{"formula": "Nd7Mn9O28", "sg": "Pm", "xc": "r2SCAN+U, quasi-harmonic to first order", "r2SCAN+U mean linear CTE at 300 K [ppm/K]": 7.0, "r2SCAN+U mean CLTE, 300 K to 1000 K [ppm/K]": 8.5, "r2SCAN+U Grüneisen parameter γ at 300 K": 1.39, "isochoric thermal pressure coefficient γ_V at 300 K from r2SCAN with a Hubbard U correction [MPa/K]": 3.77}
{"formula": "K3CuO2", "sg": "P41212", "xc": "r2SCAN+U, quasi-harmonic to first order", "r2SCAN+U mean linear CTE at 300 K [ppm/K]": 28.1, "r2SCAN+U Grüneisen parameter γ at 300 K": 1.45, "isochoric thermal pressure coefficient γ_V at 300 K from r2SCAN with a Hubbard U correction [MPa/K]": 2.69}
{"formula": "MgFeTi4O10", "sg": "Amm2", "xc": "r2SCAN+U, quasi-harmonic to first order", "r2SCAN+U mean linear CTE at 300 K [ppm/K]": 6.2, "r2SCAN+U mean CLTE, 300 K to 1000 K [ppm/K]": 7.7, "r2SCAN+U Grüneisen parameter γ at 300 K": 1.21, "isochoric thermal pressure coefficient γ_V at 300 K from r2SCAN with a Hubbard U correction [MPa/K]": 3.23}
{"formula": "Pt2TiO6", "sg": "P42/mnm", "xc": "r2SCAN+U, quasi-harmonic to first order", "r2SCAN+U mean linear CTE at 300 K [ppm/K]": 3.3, "r2SCAN+U mean CLTE, 300 K to 1000 K [ppm/K]": 4.7, "r2SCAN+U Grüneisen parameter γ at 300 K": 0.88, "isochoric thermal pressure coefficient γ_V at 300 K from r2SCAN with a Hubbard U correction [MPa/K]": 2.42}